SmAcBe2O5 in C2 by DFT-r2SCAN => optical dielectric constant 4.04, wavenumber of the lowest optical phonon at the Γ point 55 1/cm, maximum zone-center phonon frequency with LO-TO splitting 926 1/cm, average polar-mode frequency ⟨ω⟩ 76 1/cm
bismuth tantalate in Pnna by r²SCANh => optical dielectric constant 5.05, wavenumber of the lowest optical phonon at the Γ point 30 1/cm, maximum zone-center phonon frequency with LO-TO splitting 918 1/cm